First-principles data

Q: What does HSE06+D3(BJ) give for monoclinic C₂₈H₃₂CdO₉ (C2)?
A: The electron effective mass is 3.03 m₀.

Task: estimate the B3PW91 result for geikielite (MgTiO₃) (R-3) (-1.5% strain applied along the [0001] axis).
Answer: calculated lowest direct band-gap energy E_dir 5.628 eV
Experimentally, unstrained MgTiO3 (geikielite, R-3) has a band gap of 3.7 eV.

Task: estimate the hybrid DFT (HSE06) result for tetragonal CaPdCl₄ (I4/mcm).
Answer: crystal density 3.372 g/cm3, mean nearest-neighbour distance 2.413 Å, lattice parameter along the a axis 6.783 Å, cell length c 12.35 Å and average distance from the Pd site to its 4 nearest neighbors 2.314 Å

Task: estimate the hybrid DFT (HSE06) result for rhombohedral ZnSe (R3m).
Answer: lattice parameter along the a axis 4.026 Å, cell length c 39.54 Å, crystal density 5.182 g/cm3, mean nearest-neighbour distance 2.466 Å, shortest Zn–X distance (X in the first shell) 2.465 Å and longest Zn bond length in the first coordination shell 2.474 Å
When ZnSe (F-43m) is measured, the density is 5.26 g/cm³ (theoretical density).

Q: What does DFT (r2SCAN) give for orthorhombic W₂Pd₂AgAu (Imma) (external pressure of 8 GPa)?
A: The lattice parameter along the a axis is 3.883 Å, the lattice parameter b is 3.886 Å, the cell length c is 24.48 Å, the crystal density is 15.92 g/cm3, the mean nearest-neighbour distance is 2.719 Å and the shortest Au–X distance (X in the first shell) is 2.747 Å.

Q: What does DFT (r2SCAN) give for A15 V₃Ir (Pm-3n) (+2.4% isotropic strain within the (110) plane)?
A: The strain energy E_s is 20.92 meV atom⁻¹ and the mean in-plane stress σ_∥ (positive = tensile) is 10.15 GPa.

Q: What does hybrid DFT (HSE06) give for NaCl-type AlP?
A: The calculated E_gap is 0.00 eV.
Experiment gives AlP (F-43m) a band gap of 2.52 eV (0 K, indirect).

Q: What does WC give for cubic TaGe (P2₁3)?
A: The mean density of states in a window of roughly ±0.2 eV centred on E_F is 0.320 states/eV per atom.